| Compound | Case | Functional | Remark | Bi 4f core-level binding energy shift relative to substitutional Bi on the Si site in charge state +1 [eV] |
|---|---|---|---|---|
| diamond cubic Si | bismuth–hydrogen complex (Bi_Si–H_i), charge 0, atom: Bi with 4 Si at 2.64 to 2.90 Å, part of the defect | PBEsol ΔSCF on r²SCAN geometries | such values missed their lab check, which had only other elements; one k-point can split like atoms by about 0.3 eV; the frozen core may make Bi's shifts too large | -0.72 |